Simulation summary

CCSD(T)//PBE0-D3(BJ) run on the gas-phase reaction Hf(MeCp)(OEt)3 → Hf(MeCp)(OEt)2 + OEt (remark: not checked against measurements) finished: reaction enthalpy for bond cleavage at 298 K = 480.5 kJ mol⁻¹
rev-vdW-DF2 run on decomposition of surface-bound cyclo[C(C(CH)(CH3))CHCHC(CH2)CHCH] to adsorbed cyclo[C(C(C)(CH3))CHCHC(CH2)CHCH] and adsorbed H over Ru(0001) finished: stretched C-H bond length in the TS geometry (bond breaking) = 1.56 Å, ν‡ (magnitude of the imaginary frequency, fixed slab) = 804 1/cm, q_Bader(ads) at the TS = -0.89 e, zero-point energy correction to the forward activation energy = -0.08 eV
PBEsol on HSE06 geometries run on diamond cubic Si (space group Fd-3m), Ge on Si's site next to interstitial Co, charge +1, spin 1, about C2v symmetry, nucleus: Co with 9 Si at 2.42 to 2.75 Å and 1 Ge at 2.77 Å, part of the defect and with the most spin finished: Voronoi spin population of the atom = 1.314 electrons
rev-vdW-DF2//r2SCAN+rVV10 run on amorphous AlOF, reaction Al* + 3 F* + pyridine(g) → Al vacancy + AlF3(py)(g) (py = pyridine) at a top Al atom (originally bonded to 4 F and 2 O), in a rebuilt form of the surface, 1.39 nm² cell (remark: not checked against measurements; one site of one small amorphous model) finished: overall ΔE per removed atom = 2.83 eV
RPBE on r2SCAN geometries run on TiAl3 (space group I4/mmm), Li on Al's site, the lowest of the inequivalent sites (remark: not checked against measurements) finished: heat of solution of lithium (references: bulk Li and bulk Al) = 1.06 eV
r2SCAN ΔSCF on r2SCAN+rVV10 geometries run on hydroxylated monoclinic ZrO2(-111) surface (4.5 bridging OH/nm²), surface O atom (bonded to H and Zr, and to Hf of the adsorbate; 1.0 Å above the adsorbate-free surface's top heavy atom) beside reacted HfCp(NMe2)3 (turned into C11H24HfN3 (with H from the slab, on O)), surface coverage 0.75 nm⁻² (remark: its lab check passed, but had no case like this; other products may be lower) finished: O 1s core ionization energy (relative to the vacuum level of the surface with no adsorbate, calibrated using one experimental peak) = 536.14 eV, O 1s chemical shift referenced to the substrate's own O 1s line = 1.48 eV, O 1s XPS shift due to initial-state effects, measured from the substrate's own peak = 0.51 eV, final-state term of ΔEB(O 1s) relative to the substrate peak = 0.97 eV
RPBE run on Ni segregant at the coincidence interface between Cu(111) and β-Si3N4(0001), 1 solute per 0.50 nm², 9:1 surface unit cell match, twist angle 0°, Si3N4 strain -0.3% and -0.3% (remark: not checked against measurements; an idealized interface, with no sites tried inside the Si3N4) finished: minimum segregation energy over all sites, relative to a substitutional site in bulk Cu (negative if bound) = -0.22 eV
r2SCAN+rVV10//rev-vdW-DF2 run on dissociation of adsorbed HCO into CH* and O* on Al-terminated θ-CuAl2(001) (remark: not checked against measurements) finished: ΔrE for separately adsorbed species = -2.12 eV